crystal & space group & functional & mean electron mass [electron masses] \\
\hline
MgBeZnTe$_{3}$ & P3m1 & DFT (LDA) & 0.13 \\
Mg$_{2}$ZnCdS$_{4}$ & Cm & hybrid DFT (HSE06) & 0.23 \\